Simulation summary

| compound | space group | method | elastic constant (C44) [GPa] | elastic constant (C55) [GPa] | elastic constant (C66) [GPa] | elastic constant (C15) [GPa] | elastic constant (C25) [GPa] | elastic constant (C35) [GPa] |
|---|---|---|---|---|---|---|---|---|
| Mg2Ag3Au2 | C2/m | r2SCAN | 46.0 | 27.5 | 51.4 | -21.8 | 6.4 | 11.3 |
| Y2Rh2Ge | C2/c | r2SCAN | 30.0 | 41.7 | 50.0 | -18.8 | 13.5 | -4.4 |